Computed values

1. Ba2CrRuO6 (P63mc, hexagonal), double counting: following, kelvin: 600: PBEsol+DMFT at 600 K, paramagnetic paramagnet's gap by DMFT 0.8 eV, paramagnet's largest lasting local moment along one axis by DMFT 2.8 μB, largest instantaneous local moment along one axis by DMFT 3.00 μB
2. Zr2Co3CuSn2 (P-4m2, tetragonal), double counting: fixed, kelvin: 600: PBEsol+DMFT at 600 K with a fixed double counting, paramagnetic paramagnet's gap by DMFT 0.0 eV, mass enhancement by DMFT 2.4, electronic heat capacity coefficient γ by DMFT, per formula unit 39.0 mJ/(mol K²), paramagnet's largest lasting local moment along one axis by DMFT 0.9 μB, largest instantaneous local moment along one axis by DMFT 1.53 μB
3. YTi3Fe6Co2 (P3m1, trigonal), double counting: fixed, kelvin: 600: PBEsol+DMFT at 600 K with a fixed double counting, paramagnetic paramagnet's gap by DMFT 0.0 eV, mass enhancement by DMFT 2.2, electronic heat capacity coefficient γ by DMFT, per formula unit 124.5 mJ/(mol K²), paramagnet's largest lasting local moment along one axis by DMFT 1.1 μB, largest instantaneous local moment along one axis by DMFT 2.08 μB
4. LiNi3C (Pm-3m, cubic), double counting: fixed, kelvin: 600: PBEsol+DMFT at 600 K with a fixed double counting, paramagnetic paramagnet's gap by DMFT 0.0 eV, mass enhancement by DMFT 1.4, electronic heat capacity coefficient γ by DMFT, per formula unit 30.0 mJ/(mol K²), paramagnet's largest lasting local moment along one axis by DMFT 0.1 μB, largest instantaneous local moment along one axis by DMFT 1.03 μB
5. CoPdHg8 (Pm-3m, cubic), double counting: fixed, kelvin: 600: PBEsol+DMFT at 600 K with a fixed double counting, paramagnetic paramagnet's gap by DMFT 0.0 eV, mass enhancement by DMFT 1.3, electronic heat capacity coefficient γ by DMFT, per formula unit 13.5 mJ/(mol K²), paramagnet's largest lasting local moment along one axis by DMFT 0.3 μB, largest instantaneous local moment along one axis by DMFT 1.38 μB
6. V2Mn4AlSi (P4/mmm, tetragonal), double counting: fixed, kelvin: 600: PBEsol+DMFT at 600 K with a fixed double counting, paramagnetic paramagnet's gap by DMFT 0.0 eV, mass enhancement by DMFT 2.2, electronic heat capacity coefficient γ by DMFT, per formula unit 49.9 mJ/(mol K²), paramagnet's largest lasting local moment along one axis by DMFT 1.1 μB, largest instantaneous local moment along one axis by DMFT 2.28 μB
7. LiCo3S8 (R-3, rhombohedral), double counting: fixed, kelvin: 600: PBEsol+DMFT at 600 K with a fixed double counting, paramagnetic paramagnet's gap by DMFT 0.0 eV, mass enhancement by DMFT 2.0, electronic heat capacity coefficient γ by DMFT, per formula unit 43.4 mJ/(mol K²), paramagnet's largest lasting local moment along one axis by DMFT 0.5 μB, largest instantaneous local moment along one axis by DMFT 1.43 μB
8. LiRuO3 (R32, rhombohedral), double counting: following, kelvin: 600: PBEsol+DMFT at 600 K, paramagnetic paramagnet's gap by DMFT 0.0 eV, mass enhancement by DMFT 1.5, electronic heat capacity coefficient γ by DMFT, per formula unit 7.1 mJ/(mol K²), paramagnet's largest lasting local moment along one axis by DMFT 0.5 μB, largest instantaneous local moment along one axis by DMFT 1.79 μB